| Formula | Space group | Case | Functional | Remark | Log10 of the vacancies per host atom needed to trap half of the P (100 °C) | Log10 of the vacancies per host atom needed to trap half of the P (400 °C) | Log10 of the vacancies per host atom needed to trap half of the P (800 °C) |
|---|---|---|---|---|---|---|---|
| IrAl | Pm-3m | P trapped at a vacancy of Ir | PBEsol on rescaled r²SCAN geometries | not checked against measurements; the real crystal is probably full of vacancies, unlike this ideal one; the small cell strains the interstitial, raising its energy | -54.8 | -30.4 | -19.2 |
| RuAl | Pm-3m | P trapped at a vacancy of Al | PBEsol on rescaled r²SCAN geometries | not checked against measurements; the lone vacancy reconstructs, with one Ru atom moved from its own site to a site of Al | -95.2 | -52.7 | -33.0 |
| cubic Cu (copper) | Fm-3m | one phosphorus atom captured by a single vacancy | r2SCAN | not checked against measurements | -47.1 | -26.0 | -16.2 |